Calculated properties

Crystal & Symmetry & Case & Method & Result \\
\hline
HfAlS2 & R-3m & on the lattice of HfInS2 & DFT (LDA) & density of states within about 0.2 eV of the Fermi level 0.439 states/eV per atom; mean Fermi velocity 5.633 10⁵ m/s \\
CaSnTeO6 & P312 & - & DFT (r2SCAN) & electron effective mass 0.42 m_e \\
ScBiSe3 & P21/m & - & DFT-PBEsol & lowest optical phonon at the zone centre (negative if imaginary) 34.26 cm⁻¹ \\
Mo2WMn6Si3 & C2/m & - & DFT (r2SCAN) & density of states within about 0.4 eV of the Fermi level 0.491 states/eV per atom \\